First-principles data

Calculations on LaYTa2O8 (space group P2) with DFT (r2SCAN) yield a volume of 13.1 A^3/atom.
With PET-MAD-S 1.6 (machine-learned potential), we obtain for In2AlP2As (space group Cm) a volume of 24.7 A^3/atom.